- amorphous phase of In-Ga-Zn-O with 5:1:6 cation stoichiometry, In atom (with a share of the trapped electrons; neighbours O at 2.15, 2.18 and 2.18 Å; nearest metal In at 3.07 Å; 2.86 Å from the defect) at interstitial H (charge -1; as a hydroxyl; nearest metals Zn at 2.4 Å, Zn at 2.5 Å, In at 2.5 Å, Zn at 2.5 Å and In at 2.9 Å): HSE06 on r2SCAN geometries (remark: such values missed their lab check, which had only other elements; a learned potential made the glass; metals trap two of the electrons, and in HSE06 such forms are almost never as stable as charge +1; includes a lasting rearrangement of the glass; the sign means little, as η is near 1) quadrupole coupling C_Q of ¹¹⁵In -375 MHz, field-gradient asymmetry η 0.90
- H-MoSTe/WSe2 van der Waals bilayer with AbA CbC stacking (Janus monolayer on top, ordered S-Mo-Te upward), sites lettered from the bottom, anions in capitals, strained to a common lattice: HSE06-D3(BJ) on r2SCAN+rVV10 geometries (remark: not checked against measurements) electrostatic potential step (vacuum above minus below) 1487.6 mV
- amorphous phase of In-Ga-Zn-O with 1:4:1 cation stoichiometry, O atom (bonded to 1 In, 1 Ga and 1 Zn; to 1 In, 2 Ga and 1 Zn without the defect; 2.93 Å from the defect) at interstitial H (charge -1; as H on metal; nearest metals Zn at 1.6 Å, Ga at 1.8 Å, Ga at 2.7 Å, Ga at 3.4 Å and Ga at 3.4 Å): LAK on r2SCAN geometries (remark: such values missed their lab check; a learned potential made the glass; usually not the lowest form at this charge) quadrupole coupling C_Q of ¹⁷O -3.61 MHz
- monoclinic HfO2(001) on amorphous SiO2, O atom (bonded to 2 Hf at 1.89 to 2.03 Å with an angle of 113°; 4.5 Å from the defect's centre; 0.3 Å into the monoclinic HfO2 from the interface) at an O vacancy with added 2 H (charge 0; 0.3 Å into the amorphous SiO2 from the interface) in a stack: HSE06 ΔSCF (remark: atoms' shifts narrowly missed their lab check; one small model of the interface; atoms move off their sites) core-level O 1s binding-energy shift (relative to the mean line inside the monoclinic HfO2 without the defect) -0.67 eV